DFT results

Task: estimate the PBEsol+DMFT result for CuCrTe<sub>2</sub> [R-3m].
Answer: largest lasting magnetic moment of any d shell in the paramagnetic regime 3.417 μ_B and max. d-shell μ<sub>inst</sub> 3.611 μ_B

Q: What does DD-r²SCANH give for Cs<sub>2</sub>AuCuTeSe [Cm] ((1,1) superlattice)?
A: The calculated band-gap energy is 3.2 eV.